Calculations on a (1 0 0)-oriented CdHg4Te5 surface (space group Imm2) (4.6 Å film) with DFT (PBEsol) yield a CBM depth below vacuum of 3.64 eV.
Calculations on a (0 0 1)-oriented Pd7ZnSb2As2 surface (space group I4/mmm) (14.9 Å film) with SevenNet-0 (machine-learned potential) yield a surface formation energy of 0.72 J m-2.
Calculations on an Al dopant on a Mn site (Al_{Mn}) in RbMnI3 (space group P63/mmc) (1 in 6) with r2SCAN meta-GGA yield an a-axis lattice constant of 8.191 Å, a lattice parameter c of 6.928 Å, a ⟨d⟩ from the doped site to its 6 NNs of 2.934 Å and a change in cell volume per atom of 0.708 %.
Calculations on a Sr dopant on a Na site (Sr_{Na}) (site 2 of 2) in Na2LiScCl6 (space group R3) (1 in 6) with vdW-DF-cx yield a M_tot per cell of 1 Bohr magnetons and a largest atomic spin magnetic moment of 0.397 Bohr magnetons.